Computed values

Compound & Space group & Case & Method & Remark & Surface energy [J/m2] \\
\hline
(11-20) Ti4SnN2O surface & No. 187 & slab thickness = 4.6 Å & HISS & doubtful: it includes the strain energy of another functional's geometry & 1.81 \\
(100) Pt2Pd2Ni5 surface & No. 12 & slab thickness = 20.8 Å & HISS & doubtful: it includes the strain energy of another functional's geometry & 1.40 \\
(010) Pb2Sn2HgS5 surface & No. 8 & slab thickness = 6.2 Å & HISS+SOC & doubtful: it includes the strain energy of another functional's geometry & 0.25 \\
Co5Pd & P-3m1 & (10-10) surface, 4.4 Å film & LDA & doubtful: it includes the strain energy of another functional's geometry & 2.93 \\